At the LAK on r2SCAN geometries level, an H atom (neighbours In at 1.72 Å (which has 4 O); nearest O at 2.83 and 2.93 Å) at interstitial H (charge -1; as H on metal; nearest metals In at 1.7 Å, Zn at 3.0 Å, Ga at 3.2 Å, Zn at 3.4 Å and Zn at 3.5 Å) in InGaZnO4 quenched into the amorphous state at 270 K ps⁻¹ (remark: such values missed their lab check, which had only other elements; a learned potential made the glass; usually not the lowest form at this charge) shows a quadrupole coupling C_Q of ²H of 0.064 MHz and a field-gradient asymmetry η of 0.02.